1. amorphous Si3N4 with 4.3 NH2 and 4.3 NH per nm², surface N atom (bonded to 2 H, and to C of the adsorbate; donating an H bond to N; 0.5 Å below the adsorbate-free surface's top heavy atom) beside reacted Mo(CO)6 (turned into C6H2MoNO6 (with NH2 from the slab, on Si)), coverage 0.86 per nm²: HSE06 ΔSCF on r2SCAN+rVV10 geometries (remark: its lab check passed, but had no case like this; one small patch, and a learned potential made the glass; the surface is metastable, as it has a lower form; other products may be lower) N 1s BE (vs. E_vac of the adsorbate-free surface, one-point calibration to experiment) 403.89 eV, ΔE_B(N 1s) relative to the substrate line 2.82 eV
2. α-cristobalite SiO2(101) slab with 4.9 single Si–OH groups per square nanometer of surface, reaction O-H* + InCl3 → O-InCl2* + HCl (first ligand exchange), in-plane supercell area of 1.63 nm²: rev-vdW-DF2//r2SCAN+rVV10 (remark: r2SCAN+rVV10 missed its lab check on barriers) energy barrier relative to the adsorbed reactants 0.69 eV, E_TS relative to the separated reactants -0.46 eV, reverse activation energy relative to the adsorbed products 0.10 eV, effective barrier with desorption included (largest climb from any state to a later one along the reaction path) 1.03 eV